First-principles data

| Formula | Case | Functional | Remark | Thermodynamic threshold (T = 0 K) [eV] |
|---|---|---|---|---|
| gas-phase dissociative electron attachment e⁻ + Mo(dmae) → Mo + dmae⁻ | dmae: 2-dimethylaminoethoxo | ωB97M-V//ωB97X-D3(BJ) | not checked against measurements | 1.56 |
| gas-phase electron-impact dissociative ionization PHBr2 + e⁻ → H⁺ + PBr2 + 2e⁻ | - | r2SCAN-D4//ωB97X-D3(BJ) | not checked against measurements | 16.49 |
| gas-phase dissociative ionization e⁻ + ZnMe(CH2tBu) → ZnMe + CH2tBu⁺ (rearranged) + 2 e⁻ | - | ωB97M-V//ωB97X-D3(BJ) | not checked against measurements | 9.40 |
| electron-induced heterolytic cleavage GeFCl → GeF⁺ + Cl⁻ in the gas phase | - | CCSD(T)//ωB97X-D3(BJ) | not checked against measurements | 8.16 |
| the gas-phase dissociative ionization e⁻ + Ru(C2Me2)(CO)3 → Ru(C2Me2)(CO)2 + CO⁺ + 2 e⁻ | C2Me2: 2-butyne | ωB97M-V//ωB97X-D3(BJ) | not checked against measurements | 15.63 |
| electron-induced heterolytic cleavage LuF2 → LuF⁺ + F⁻ in the gas phase | - | r2SCAN-D4//ωB97X-D3(BJ) | not checked against measurements | 9.80 |
| gas-phase dissociative ionization e⁻ + Hf(EtCp)(NMe2)3 → Hf(NMe2)3 + EtCp⁺ + 2 e⁻ | - | ωB97M-V//ωB97X-D3(BJ) | not checked against measurements; a ground state's spin is unsure | 12.38 |
| gas-phase ion-pair formation e⁻ + CF2=CH → CF2⁺ + CH⁻ + e⁻ | parent molecule: 2,2-difluorovinyl radical | PBE0-D3(BJ)//ωB97X-D3(BJ) | not checked against measurements | 15.03 |
| the gas-phase dissociative ionization e⁻ + TiCl2(NH3) → TiCl(NH3) + Cl⁺ + 2 e⁻ | - | CCSD(T)//ωB97X-D3(BJ) | not checked against measurements; a ground state's spin is unsure | 18.25 |
| fragmentation of a free SbS molecule into atomic antimony and the S⁻ anion upon electron capture | - | CCSD(T)//ωB97X-D3(BJ) | not checked against measurements | 1.44 |
| electron-attachment-induced fragmentation of vapor-phase CoBr(CO) into Co(CO)⁻ and neutral Br | - | PBE0-D3(BJ)//ωB97X-D3(BJ) | not checked against measurements | 3.39 |
| gas-phase EI fragmentation SnCl3(NCO) + e⁻ → [SnCl2(NCO)]⁺ + Cl + 2e⁻ | - | r2SCAN-D4//ωB97X-D3(BJ) | not checked against measurements | 12.21 |
| gas-phase ion-pair formation e⁻ + nOctSH → CH3CH2CH2CH2CH2CH2CH2⁺ (rearranged) + CH2SH⁻ + e⁻ | parent molecule: 1-octanethiol | PBE0-D3(BJ)//ωB97X-D3(BJ) | not checked against measurements | 9.73 |
| gas-phase dissociative ionization e⁻ + InMe2(OMe) → InMe(OMe) + CH3⁺ + 2 e⁻ | - | ωB97M-V//ωB97X-D3(BJ) | not checked against measurements | 12.41 |
| process e⁻ + TaCl(NH2) → TaCl⁻ + NH2 (DEA, gas phase) | - | B2GP-PLYP-D3(BJ)//ωB97X-D3(BJ) | not checked against measurements; a ground state's spin is unsure | 3.51 |
| electron-attachment-induced fragmentation of vapor-phase YBr2 into YBr⁻ and neutral Br | - | PBE0-D3(BJ)//ωB97X-D3(BJ) | not checked against measurements | 3.65 |
| gas-phase dissociative electron attachment e⁻ + Al(iBu)Cl2 → Al(iBu)Cl + Cl⁻ | - | r2SCAN-D4//ωB97X-D3(BJ) | not checked against measurements | 1.44 |
| the gas-phase dissociative electron attachment e⁻ + mmp → Me2CO + CH2OMe⁻ (rearranged) | parent molecule: 1-methoxy-2-methyl-2-propoxyl radical | B2GP-PLYP-D3(BJ)//ωB97X-D3(BJ) | not checked against measurements | -1.92 |
| gas-phase dissociative ionization e⁻ + SnMe3(CH2tBu) → SnMe2(CH2tBu)⁺ + CH3 + 2 e⁻ | - | B2GP-PLYP-D3(BJ)//ωB97X-D3(BJ) | not checked against measurements | 8.92 |
| gas-phase ion-pair formation e⁻ + CrO2Me2 → Cr(O)Me2⁺ + O⁻ + e⁻ | - | PBE0-D3(BJ)//ωB97X-D3(BJ) | not checked against measurements; the double hybrid and the other functionals disagree | 11.90 |
| gas-phase ion-pair formation e⁻ + Ni(NMe2)2 → Ni(NMe2)⁺ + NMe2⁻ + e⁻ | - | r2SCAN-D4//ωB97X-D3(BJ) | not checked against measurements; a ground state's spin is unsure | 9.40 |
| gas-phase dissociative ionization e⁻ + SnMe(OH)3 → SnMe(OH)2 + OH⁺ + 2 e⁻ | - | PBE0-D3(BJ)//ωB97X-D3(BJ) | not checked against measurements | 16.72 |
| gas-phase dissociative ionization e⁻ + SnMeI → SnMe + I⁺ + 2 e⁻ | - | PBE0-D3(BJ)//ωB97X-D3(BJ) | not checked against measurements | 13.21 |
| the gas-phase dissociative ionization e⁻ + NbEtCl4 → NbEtCl3⁺ + Cl + 2 e⁻ | - | r2SCAN-D4//ωB97X-D3(BJ) | not checked against measurements | 10.44 |
| gas-phase ion-pair formation e⁻ + RhH(chd) → RhH⁻ + chd⁺ + e⁻ | chd: 1,3-cyclohexadiene | B2GP-PLYP-D3(BJ)//ωB97X-D3(BJ) | not checked against measurements; the double hybrid and the other functionals disagree; spin-contaminated | 9.86 |
| the gas-phase dissociative electron attachment e⁻ + IrOCl4 → IrOCl3⁻ + Cl | - | PBE0-D3(BJ)//ωB97X-D3(BJ) | not checked against measurements; a ground state's spin is unsure | -2.16 |
| gas-phase dissociative electron attachment e⁻ + Si(nPr)(OMe) → Si(nPr) + OCH3⁻ | - | PBE0-D3(BJ)//ωB97X-D3(BJ) | not checked against measurements | 3.05 |
| the gas-phase ion-pair formation e⁻ + IrBr4 → IrBr3⁺ + Br⁻ + e⁻ | - | ωB97M-V//ωB97X-D3(BJ) | not checked against measurements; a ground state's spin is unsure | 7.72 |
| electron-induced heterolytic cleavage OsO3F → OsO3⁺ + F⁻ in the gas phase | - | PBE0-D3(BJ)//ωB97X-D3(BJ) | not checked against measurements | 10.69 |
| the gas-phase dissociative ionization e⁻ + SnF2(OH) → SnF2 + OH⁺ + 2 e⁻ | - | CCSD(T)//ωB97X-D3(BJ) | not checked against measurements | 14.51 |
| the gas-phase dissociative ionization e⁻ + Zn(OH)2 → Zn(OH) + OH⁺ + 2 e⁻ | - | PBE0-D3(BJ)//ωB97X-D3(BJ) | not checked against measurements | 17.00 |
| gas-phase ion-pair formation e⁻ + AsHPh → AsH⁻ + Ph⁺ + e⁻ | - | PBE0-D3(BJ)//ωB97X-D3(BJ) | not checked against measurements | 10.30 |